DFT results

When tetragonal Ag2 Ba1 O7 V2 (I4/mmm, #139) is calculated with r2SCAN, the net magnetization is 0.00 μB/atom.